Computed values

- BaSnS2 in P21/c, no. 14, (010) slab, slab thickness = 18.0 Å: GGA-PBE (remark: doubtful: it includes the strain energy of another functional's geometry) surface energy per unit area 0.17 J m-2
- rutile VO2 in P42/mnm, (100) surface, 9.1 Å film: GGA-PBEsol surface energy per unit area 0.70 J m-2
- MoCrSi2 in P21, no. 4, (001) slab, slab thickness = 9.4 Å: PET-OMat-S (machine-learned potential) surface energy per unit area 2.14 J m-2
- InAl2N2P in P3m1, no. 156, (11-20) slab, slab thickness = 5.2 Å: GGA-PBEsol surface energy per unit area 1.09 J m-2
- LaIn3 in Pm-3m, no. 221, (111) slab, slab thickness = 13.9 Å: PBE+D3(BJ) (remark: doubtful: it includes the strain energy of another functional's geometry) surface energy per unit area 0.96 J m-2
- Ga3As2Sb in Cc, no. 9, (010) slab, slab thickness = 7.1 Å: GGA-PBEsol surface energy per unit area 0.52 J m-2
- WMoSi4 in Cmmm, (100) surface, 9.0 Å film: LDA surface energy per unit area 2.56 J m-2
- rock-salt lead selenide in Fm-3m, no. 225, (001) slab, slab thickness = 9.4 Å: GGA-PBE surface energy per unit area 0.22 J m-2
- Ni2GeSi in P21, no. 4, (100) slab, slab thickness = 9.1 Å: RPBE (remark: doubtful: it includes the strain energy of another functional's geometry) surface energy per unit area 0.25 J m-2
- ScInAl2N4 in P3m1, no. 156, (11-20) slab, slab thickness = 5.0 Å: r²SCAN (remark: doubtful: it includes the strain energy of another functional's geometry) surface energy per unit area 1.75 J m-2
- manganese bismuth in P63/mmc, no. 194, (10-10) slab, slab thickness = 14.6 Å: GGA-PBEsol surface energy per unit area 0.84 J m-2
- wurtzite AlN in P63mc, (10-10) surface, 5.4 Å film: GGA-PBEsol surface energy per unit area 2.17 J m-2